First-principles data

Within r2SCAN ΔSCF on r2SCAN+rVV10 geometries, a Si atom (bonded to 2 H, and to 2 Ru and 2 Al of the surface) of intact adsorbed SiH3 on clean RuAl(110) (adsorbed at an areal density of 1.00/nm²) (remark: its lab check passed, but had no case like this; partly dissociated, with a bond stretched by over 18%; at best metastable, as a reacted form is lower) is found to have a core-level Si 2p3/2 binding energy (from the Fermi level, calibrated to one measured line) of 99.43 eV.